Compound	Symmetry	Case	Theory	Surface energy per unit area [J m⁻²]
C49 titanium disilicide(001) surface	Cmcm	7.1 Å thick	PET-MAD-S 1.6 (machine-learned potential)	1.86
Fe₂MnNi₉(0001) surface	P3̄m1	18.2 Å thick	MEAM (force field)	1.82